Computed values

Within r²SCAN with the RPA's correction, V_Pt (q = 0) in Pt7Co (Fm-3m) is found to have a formation energy of a neutral Pt vacancy including the random phase approximation correction of 1.63 eV.